| Crystal | Theory | Remark | 0 K thermochemical threshold energy [eV] |
|---|---|---|---|
| gas-phase electron-impact dissociative ionization e + In(OAc)3 → In(OAc)2⁺ + OAc + 2e | PBE0-D3(BJ)//ωB97X-D3(BJ) | not checked against measurements | 10.79 |
| gas-phase dissociative electron attachment e⁻ + toluene → Ph⁻ + CH3 | PBE0-D3(BJ)//ωB97X-D3(BJ) | not checked against measurements | 3.38 |